Computed values

| formula | space group | theory | remark | √⟨u²⟩ per Cartesian component for Hg at 298 K [Å] | √⟨u²⟩ per Cartesian component for Ga at 298 K [Å] | √⟨u²⟩ per Cartesian component for Se at 298 K [Å] |
|---|---|---|---|---|---|---|
| HgGa$_2$Se$_2$ | R-3m | r2SCAN+rVV10 | At 298 K the displacement of Hg is too large for harmonic theory to hold | 0.405 | 0.120 | 0.119 |